First-principles data

a freestanding anatase (I41/amd) TiO<sub>2</sub> (001) slab with 6 cation layers (clean film held at -2% biaxial lattice strain) was studied in one-shot HSE06 on r2SCAN+rVV10 orbitals and geometries (remark: not checked against measurements; these methods wrongly put other TiO2 phases below rutile), where its energy relative to the bulk rutile (P42/mnm) phase without strain equals 211.6 meV per cation and its energy of the equally strained crystal that it was cut from relative to the bulk rutile (P42/mnm) phase without strain equals -76.3 meV per cation.